With HSE06 hybrid DFT, we obtain for Ga<sub>2</sub>Se<sub>2</sub>Te in I4<sub>1</sub>md ([001] axis strained uniaxially by -0.5%) a computed E<sub>g</sub> of 2.64 eV.

Calculations on rhombohedral KNbO<sub>3</sub> with r²SCAN0 yield a computed E<sub>g</sub> of 4.79 eV.

With HSE06 hybrid DFT, we obtain for S<sub>3</sub>Sb<sub>2</sub> in P2<sub>1</sub>/m a computed E<sub>g</sub> of 1.33 eV. Experiment gives S3Sb2 (orthorhombic) a band gap of 1.7 eV (0 K, approximate).

With HSEsol, we obtain for CaLaPdZn in Amm2 a computed E<sub>g</sub> of 0.00 eV.

Calculations on Ge5Si2C in P3m1 (-0.75% uniaxial strain along [11-20]) with HISS yield a computed E<sub>g</sub> of 0.00 eV.

Calculations on half-Heusler PtSbSc with sX-LDA yield a computed E<sub>g</sub> of 0.43 eV.

Calculations on BrHOSr in P6<sub>3</sub>mc (at the lattice parameters of SrHOCl) with HSE06 hybrid DFT yield a computed E<sub>g</sub> of 6.22 eV.

Calculations on TiTeSe2S2 in P-1 (+3.6% biaxial strain in the (100) plane) with optPBE-vdW yield a computed E<sub>g</sub> of 0.33 eV.

With DFT (PBEsol), we obtain for Ge<sub>7</sub>Pb<sub>2</sub>Si<sub>3</sub> in P3m1 a computed E<sub>g</sub> of 0.00 eV.

With WC, we obtain for delafossite CuO<sub>2</sub>Y in R-3m ((0001) biaxial strain, ε = +2.4%) a computed E<sub>g</sub> of 2.56 eV. Experimentally, unstrained CuO2Y (phase not stated) has an optical gap of 3.5 eV.

Calculations on N<sub>3</sub>Y<sub>2</sub>Zr in P-3m1 (12 GPa) with MS-B86bl yield a computed E<sub>g</sub> of 0.00 eV.

Calculations on AgAu5Zn4 in C2/m with HSE06 hybrid DFT yield a computed E<sub>g</sub> of 0.00 eV.